DFT results

GFN1-xTB (tight binding) predicts that zirconium diselenide (P-3m1) (under uniaxial strain of +2% in the [1-100] direction, other dimensions fixed) (remark: doubtful: it relaxed to a cell whose proportions differ from the given one's by over 8%) has a lowest zone-centre optic mode frequency (negative when imaginary) of 115.8 cm⁻¹.
PBE predicts that RbVCl3 (P63/mmc) (+1.5% biaxial strain in the (0001) plane) has a lowest zone-centre optic mode frequency (negative when imaginary) of 15.81 cm⁻¹.
GFN1-xTB (tight binding) gives Ga<sub>6</sub>N<sub>5</sub>As (P3m1) a lowest zone-centre optic mode frequency (negative when imaginary) of 33.43 cm⁻¹.
r2SCAN+D3(BJ) gives Sc3In2N5 (I4/mmm) a lowest zone-centre optic mode frequency (negative when imaginary) of 113.5 cm⁻¹.
PET-OMat-S+D3(BJ) (machine-learned potential) gives Sr<sub>3</sub>SSe<sub>2</sub> (P-6m2) a lowest zone-centre optic mode frequency (negative when imaginary) of 37.25 cm⁻¹.
PBE predicts that RuAl<sub>2</sub> (I4/mmm) (under uniaxial strain of +1% in the [100] direction) has a lowest zone-centre optic mode frequency (negative when imaginary) of 243.9 cm⁻¹.
PET-OMat-S+D3(BJ) (machine-learned potential) predicts that Al<sub>2</sub>NP (R3m) has a lowest zone-centre optic mode frequency (negative when imaginary) of 161.1 cm⁻¹.
PBE gives Ga3PAs2 (P3m1) (+1.5% biaxial strain in the (0001) plane) a lowest zone-centre optic mode frequency (negative when imaginary) of 56.47 cm⁻¹.
PET-OMat-S (machine-learned potential) gives FeSi-type OsSi (P213) a lowest zone-centre optic mode frequency (negative when imaginary) of 119.7 cm⁻¹.
SevenNet-l3i5 (machine-learned potential) predicts that HfZr3S8 (P-43m) has a lowest zone-centre optic mode frequency (negative when imaginary) of -59.38 cm⁻¹.
SevenNet-0 (machine-learned potential) gives Hg<sub>2</sub>Zn<sub>6</sub>S<sub>7</sub>Se (P3m1) a lowest zone-centre optic mode frequency (negative when imaginary) of 20.85 cm⁻¹.
PET-OMAD-S+D3(BJ) (machine-learned potential) gives CuPt-ordered In<sub>2</sub>PAs (R3m) a lowest zone-centre optic mode frequency (negative when imaginary) of 44.03 cm⁻¹.
SevenNet-l3i5 (machine-learned potential) gives a 2D form of lead telluride (in the SnTe lattice) a lowest zone-centre optic mode frequency (negative when imaginary) of 30.09 cm⁻¹.
MACE-MPA-0 (machine-learned potential) predicts that Ta<sub>2</sub>NbCN<sub>2</sub> (Pm) has a lowest zone-centre optic mode frequency (negative when imaginary) of 81.55 cm⁻¹.
MACE-MPA-0 (machine-learned potential) predicts that HfSnS<sub>4</sub> (P-4m2) has a lowest zone-centre optic mode frequency (negative when imaginary) of 49.53 cm⁻¹.
PET-OMat-S (machine-learned potential) gives Co<sub>2</sub>CuAl<sub>2</sub> (R3m) a lowest zone-centre optic mode frequency (negative when imaginary) of 84.11 cm⁻¹.
Vashishta (force field) predicts that β-tridymite SiO2 (P63/mmc) (-0.8% uniaxial strain along [0001]) has a lowest zone-centre optic mode frequency (negative when imaginary) of -161.1 cm⁻¹.
MACE-MPA-0 (machine-learned potential) predicts that GeSi<sub>7</sub>C<sub>8</sub> (R3m) has a lowest zone-centre optic mode frequency (negative when imaginary) of 90.31 cm⁻¹.
PBEsol gives spinel cadmium indium sulfide a lowest zone-centre optic mode frequency (negative when imaginary) of 46.40 cm⁻¹ and a Δn (n<sub>e</sub> − n<sub>o</sub>) of 0.000.
PET-OMat-S (machine-learned potential) predicts that V<sub>2</sub>IrNiSi<sub>2</sub> (R3m) has a lowest zone-centre optic mode frequency (negative when imaginary) of 64.29 cm⁻¹.
LDA predicts that wurtzite GaP (P63mc) has a lowest zone-centre optic mode frequency (negative when imaginary) of 75.84 cm⁻¹.
LDA predicts that SnGeSi<sub>6</sub> (R3m) (P = 1 GPa) has a lowest zone-centre optic mode frequency (negative when imaginary) of 86.10 cm⁻¹.
PBEsol gives ScAl2N3 (P3m1) a lowest zone-centre optic mode frequency (negative when imaginary) of 118.1 cm⁻¹ and an average ε<sub>∞</sub> of 5.638.
PET-OMAD-S (machine-learned potential) gives fluorite-type cobalt disilicide (under uniaxial strain of +1% in the [111] direction) a lowest zone-centre optic mode frequency (negative when imaginary) of 323.2 cm⁻¹.
LDA predicts that W<sub>2</sub>MoSi<sub>6</sub> (C222) has a lowest zone-centre optic mode frequency (negative when imaginary) of 157.5 cm⁻¹.
PET-OMat-S (machine-learned potential) gives MnCoAlSi (F-43m) (under uniaxial strain of +1.5% in the [111] direction, other dimensions fixed) a lowest zone-centre optic mode frequency (negative when imaginary) of 226.2 cm⁻¹.
PET-OMat-S (machine-learned potential) predicts that zinc-blende CdSe (F-43m) (+3% uniaxial strain along [001], other dimensions held) has a lowest zone-centre optic mode frequency (negative when imaginary) of 145.7 cm⁻¹.
PBEsol+D3 predicts that wurtzite zinc selenide (+1.2% equibiaxial strain in (10-10)) has a lowest zone-centre optic mode frequency (negative when imaginary) of 44.10 cm⁻¹.
SevenNet-l3i5 (machine-learned potential) gives Au<sub>2</sub>CoIn (P3m1) a lowest zone-centre optic mode frequency (negative when imaginary) of 33.49 cm⁻¹.
PET-OMAD-S (machine-learned potential) predicts that Mg<sub>3</sub>Cd<sub>4</sub>S<sub>2</sub>Se<sub>5</sub> (R3m) has a lowest zone-centre optic mode frequency (negative when imaginary) of 20.04 cm⁻¹.
PBEsol predicts that GaAlP<sub>2</sub> (P3m1) (in the GaAlAs<sub>2</sub> lattice) has a lowest zone-centre optic mode frequency (negative when imaginary) of 98.34 cm⁻¹.
LDA predicts that HfGeO4 (Cmmm) (+2% biaxial strain in the (001) plane) has a lowest zone-centre optic mode frequency (negative when imaginary) of 145.7 cm⁻¹, an average ε<sub>∞</sub> of 4.687 and a directionally averaged long-wavelength refractive index of 2.165.